DFT results

| compound | space group | system | method | result |
|---|---|---|---|---|
| Th₃Sn₂N₂ | C2/m, monoclinic | - | r2SCAN+rVV10 | net magnetization 0.00 Bohr magnetons per atom |
| SrBe₃O₄ | P6̄2c, hexagonal | - | r2SCAN+rVV10 | density ρ 3.67 g/cc; decomposition energy (negative if stable) -6 meV atom⁻¹; atomization energy per atom 6.14 eV/atom |
| Co2Ge | Pnma | (100) surface | r²SCAN | surface energy σ 1.44 J/m^2 |
| Co₂Ge₃ | C2/c, monoclinic | - | r²SCAN | density ρ 7.61 g/cc; decomposition energy (negative if stable) 101 meV atom⁻¹; atomization energy per atom 4.19 eV/atom; Fermi-level density of states 0.34 per eV per atom |